When NaZn₄AsP₂ (R-3m) is calculated with r2SCAN, the calculated E_g is 0.7 eV.